amorphous InGaZnO4 generated with a cooling rate of 3 K/ps, Ga atom (with a share of the trapped electrons; neighbours O at 1.84, 1.89 and 1.90 Å; nearest metal In at 2.60 Å; 2.03 Å from the defect) at an O vacancy holding one H (charge -1; as H on metal; the missing O was bonded to 1 Ga and 3 Zn; nearest metals Zn at 2.0 Å, Ga at 2.0 Å, In at 2.1 Å, Zn at 2.8 Å and Ga at 2.9 Å)
functional: HSE06 on r2SCAN geometries
remark: such values missed their lab check; a learned potential made the glass; metals trap two of the electrons, and in HSE06 such forms are almost never as stable as charge +1
⁷¹Ga quadrupole coupling C_Q (eQV_zz/h): -15.8 MHz
quadrupolar asymmetry parameter η_Q: 0.41